Calculated properties

[r²SCAN+rVV10] ZrAl3(001) on Au(111), fit 3: ideal work of separation = 2.96 J m⁻², shortest interfacial contact distance = 2.49 angstrom, ΔΦ (ZrAl3 relative to Au) = -1.00 eV
[r²SCAN+rVV10] AlP(110) on SnO2(100), fit 2: ideal work of separation = 1.59 J m⁻², shortest interfacial contact distance = 1.65 angstrom, interface dipole Δ = -0.815 eV
[r²SCAN+rVV10] Cu(100) on LaSF(001) (remark: this method failed a lab check: work of separation): ideal work of separation = 1.37 J m⁻²
[r²SCAN+rVV10] NdS(100) on Cu2CdSnTe4(001) (remark: this method failed a lab check: work of separation): ideal work of separation = 1.12 J m⁻²
[r²SCAN+rVV10] ThS2(100) on BaSnO3(100): ideal work of separation = 0.462 J m⁻², shortest interfacial contact distance = 2.69 angstrom, interface dipole Δ = -0.163 eV
[r²SCAN+rVV10] Cu(111) on top of LiTaO3(10−10) (lithium niobate type) (remark: this method failed a lab check: a work of adhesion's change between two substrates): ideal work of separation = 1.01 J m⁻², effective work of adhesion min(W_sep, 2γ_metal) = 1.01 J m⁻², contact angle θ = 117 deg
[r²SCAN+rVV10] KHoS2(10-14) on tetragonal BaTiO3(110), fit 2: ideal work of separation = 1.04 J m⁻², shortest interfacial contact distance = 2.18 angstrom, interface dipole Δ = 0.659 eV
[r²SCAN+rVV10] GdVO4(100) on hexagonal CdSe(10-10): ideal work of separation = 0.343 J m⁻², shortest interfacial contact distance = 2.40 angstrom, interface dipole Δ = -0.532 eV
[r²SCAN+rVV10] Pnna GeAsSe(001) on Pbca HfO2(001): ideal work of separation = 0.371 J m⁻², shortest interfacial contact distance = 2.77 angstrom, interface dipole Δ = -1.19 eV
[r²SCAN+rVV10] AgCl(111) on GaAs(111)B, fit 3: ideal work of separation = 0.911 J m⁻², shortest interfacial contact distance = 2.33 angstrom, interface dipole Δ = 0.476 eV
[r²SCAN+rVV10] Al(100) on Dy2O3(110) (remark: this method failed a lab check: work of separation): ideal work of separation = 1.27 J m⁻²
[r²SCAN+rVV10] CdTe(100) on CdO(100): ideal work of separation = 0.715 J m⁻², shortest interfacial contact distance = 2.25 angstrom, interface dipole Δ = 0.509 eV
[r²SCAN+rVV10] I-42m Cu2CdGeTe4(001) on P63/mmc Na3As(0001): ideal work of separation = 0.837 J m⁻², shortest interfacial contact distance = 2.29 angstrom, interface dipole Δ = 1.88 eV
[r²SCAN+rVV10] TiAl3(001) on Cu(100), fit 2: ideal work of separation = 3.40 J m⁻², shortest interfacial contact distance = 2.36 angstrom, ΔΦ (TiAl3 relative to Cu) = -0.184 eV
[r²SCAN+rVV10] CuCrO2(1-102) on cubic GeTe(100): ideal work of separation = 0.703 J m⁻², shortest interfacial contact distance = 2.92 angstrom, interface dipole Δ = 0.397 eV
[r²SCAN+rVV10] PbTi3O7(100) on rhombohedral LaAlO3(10-14): ideal work of separation = 1.31 J m⁻², shortest interfacial contact distance = 1.87 angstrom, interface dipole Δ = -1.04 eV